1. Na2SiMoN4 (space group I-4): DFT (PBEsol) conduction-band effective mass 1.51 m0